First-principles data

Task: estimate the DFT-r2SCAN result for Mg diffusion along the coincidence interface of Cu(001) with TiN(001) (matched at 13:9 surface cells, rotated by 33.7°, TiN strained by 1.5% and 1.5%) (remark: this method missed its lab check; an idealized interface).
Answer: E_seg relative to the most stable bulk Cu site (negative = bound) -0.71 eV

Q: What does DFT-r2SCAN give for grain-boundary diffusion of N along the Σ11 (113)[1-10] symmetric tilt boundary of fcc Cu (remark: this method missed its lab check)?
A: The E_seg relative to the most stable bulk Cu site (negative = bound) is -0.60 eV.